DFT results

Mo native oxide, modeled as a-MoO3 with 4.1 OH/nm², full inhibitor layer of trimethoxy(propyl)silane (bound by Si(nPr)(OMe)3 → SiC5H13O2* + CH3O*), 1.4 molecules per nm² in a 1.46 nm² surface cell / optB88-vdW//r2SCAN+rVV10 (remark: r2SCAN+rVV10 missed its lab check on layers' densities and losses; not fully relaxed; one patch of a glass that a learned potential made; the reference surface relaxed to a lower form) / mean reaction energy per molecule -1.33 eV / reaction energy of putting back the most weakly held molecule -1.53 eV
the aqueous cleavage of the Si-O bond of SiH2(OH)-OSiH3 (a cluster model of hydrogen silsesquioxane) by acid hydrolysis with H3O⁺, 3 further explicit waters, etchant at 1 mol/L, associative path / B3LYP-D4/C-PCM (remark: this method missed its lab check; probably too high, as the hydronium must stay beside the bond) / Gibbs energy rise at 25 °C (between the two points that set ωB97M-V's barrier) 86.0 kJ/mol
α-cristobalite SiO2(101) surface with 4.9 single silanol groups per nm², C atom (in C2H6GaO3; bonded to 3 H and Ga) of the adsorbed product of the step O-GaMe2* + O3 → O-GaMe(CH2-OOOH)* (earlier: GaMe3 binds at O-H and loses Me as CH4), surface coverage 0.61 nm⁻² / r2SCAN ΔSCF on r2SCAN+rVV10 geometries (remark: not checked against measurements; the product may have lower forms) / core-level C 1s binding-energy shift (relative to C bonded to 3 H and Ga in gaseous GaMe3) -0.14 eV / initial-state part of the C 1s shift (relative to C bonded to 3 H and Ga in gaseous GaMe3) 0.56 eV / final-state (screening) part of the C 1s shift (relative to C bonded to 3 H and Ga in gaseous GaMe3) -0.70 eV
conversion of surface-bound RhCl(PF3)2 and AlH2 into surface-bound Rh(PF3)2 and AlH2Cl on Rh(111) / r2SCAN+rVV10//rev-vdW-DF2 (remark: this method puts whole depositions too far uphill; a bond is so stretched that an adsorbate may be little more than its pieces; the slab's lower magnetic state isn't used) / reaction energy (each species adsorbed separately) -0.63 eV
Mo(110), with half a layer of O in threefold hollows (2×1), surface O atom (bonded to 3 Mo, and to Ru of the adsorbate; 0.1 Å above the adsorbate-free surface's top heavy atom; one of 2 alike) beside intact adsorbed (benzene)(1,3-cyclohexadiene)ruthenium, coverage 0.89 per nm² / r2SCAN+rVV10 (remark: partly dissociated, with a bond stretched by over 18%; at best metastable, as a reacted form is lower) / shortest bond length O-Mo 2.03 Å / longest bond length O-Mo 2.14 Å / bond length O-Ru (to the adsorbate) 2.22 Å
Si-Si bond cleavage by aqueous HF2⁻ at SiH2-SiH2 in the SiH2(SiH2)4 ring cluster model of amorphous silicon, microsolvated by 3 extra waters, 1 mol/L etchant, associative route, not the most favorable path found / ωB97M-V/C-PCM//B3LYP-D4 (remark: this method missed its lab check; rough, as a constrained structure stands in for a saddle) / Gibbs energy barrier at 25 °C (largest rise from the reactants or any minimum reached first) 85.2 kJ/mol
Pca2₁ Hf0.5Zr0.5O2, single-domain (011) epitaxial film at +1% in-plane biaxial strain, single Hf16Zr16O64 SQS, 1 ∥ long axis, 3 ∥ polarization defined relative to the fluorite phase / PBEsol (remark: not checked against measurements) / piezoelectric constant e33 -1.50 C/m² / piezoelectric constant e31 -2.02 C/m² / piezoelectric constant e32 -1.74 C/m² / piezoelectric constant e15 -0.36 C/m² / piezoelectric constant e24 0.68 C/m²
amorphous Ga-Zn mixed oxide with a molar Ga-to-Zn ratio of 1:1, O atom (bonded to 2 Ga and 1 Zn; 2.73 Å from the defect) (the higher in coupling of 2 such) at an O vacancy holding two H (charge 0; as two H on metals; the missing O was bonded to 2 Ga and 2 Zn; nearest metals Ga at 1.9 Å, Zn at 2.3 Å, Zn at 2.7 Å, Zn at 3.0 Å and Ga at 3.0 Å) / r2SCAN (remark: such values missed their lab check; a learned potential made the glass) / quadrupole coupling C_Q of ¹⁷O 6.22 MHz / field-gradient asymmetry η 0.53
bare non-crystalline InGaZnO4, Si atom (bonded to 3 Cl and Si) of intact adsorbed Si2Cl6, surface coverage 0.86 nm⁻² / PBEsol ΔSCF on r2SCAN+rVV10 geometries (remark: not checked against measurements; one small patch, and a learned potential made the glass; at best metastable, as a reacted form is lower) / core-level Si 2p3/2 binding-energy shift (relative to Si bonded to 3 Cl and Si in gaseous Si2Cl6) -0.96 eV
a 4-layer stack of BN in Ab Bc Ca Ab stacking, sites lettered from the bottom, anions in capitals, in an applied vertical field D/ε0, positive upward, atoms held fixed / rev-vdW-DF2 (remark: not checked against measurements) / computed band gap at -1 V/nm 3.765 eV / computed band gap at -0.4 V/nm 3.929 eV / computed band gap at 0 V/nm 4.030 eV / computed band gap at 0.4 V/nm 4.123 eV / computed band gap at 1 V/nm 4.247 eV
NiSi (nickel monosilicide) (Pnma, no. 62), random distribution of P on the Si sublattice, 12.0 defects per 100 lattice sites, i.e. 24% of the Si sublattice / r2SCAN on PBEsol geometries / density of states at the Fermi level 0.34 states/(eV atom)
AlH(CH3)Br* dissociation to Al(CH3)Br* + H* on the Al3Sc(111) surface exposing both Al and Sc / rev-vdW-DF2 (remark: this method puts whole depositions too far uphill) / reaction energy (each species adsorbed separately) -0.37 eV
gas-phase dissociation Si(vinyl)Cl3 → SiCl3 + C2H3 / ωB97M-V//ωB97X-D3(BJ) (remark: not checked against measurements) / bond dissociation energy at 0 K 4.35 eV
H_i defect in amorphous In-Ga oxide, cation ratio In:Ga = 1:1, mean over sites, Fermi level at the conduction band minimum, against ½H2 / HSE06 (relaxed in HSE06) (remark: a learned potential made the glass; not checked against measurements; some of its traps are shallow in r2SCAN, and may ionise in a larger cell) / formation energy (charge -1) 0.71 eV
amorphous Al2O3, reaction Al-O + HCl → Al-Cl + H-O of one molecule with one Al-O bond, at one 1.88 Å bond picked for a low transition state, with the attacked Al bonded to 5 O, and the leaving O to 3 Al at angles of 94° and 131° to the bond, in the product / r2SCAN+rVV10 (remark: a learned potential made the glass; other bonds change too; the molecule falls apart with no barrier; the attacked bond doesn't fully break) / distance from the attacked Al to the leaving O 2.28 Å / distance from the attacked Al to the molecule's Cl 2.51 Å / distance from the molecule's Cl to the transferred H 2.30 Å / distance from the leaving O to the transferred H 0.98 Å
gas-phase reaction HfCp2Cl2 + SiF(OH)(OSiH3)2 → Hf(OSiF(OSiH3)2)CpCl2 + CpH, second reactant: a molecular model of a silanol beside a fluoride; surface modeled: silica / transition-state theory with Eckart tunneling on PW6B95-D3(BJ)//ωB97X-D3(BJ) (remark: not checked against measurements) / log10 of the rate constant in cm³ molecule⁻¹ s⁻¹ (100 °C, high-pressure limit) -23.8 / log10 of the rate constant in cm³ molecule⁻¹ s⁻¹ (200 °C, high-pressure limit) -22.6 / log10 of the rate constant in cm³ molecule⁻¹ s⁻¹ (300 °C, high-pressure limit) -21.7 / log10 of the rate constant in cm³ molecule⁻¹ s⁻¹ (400 °C, high-pressure limit) -21.1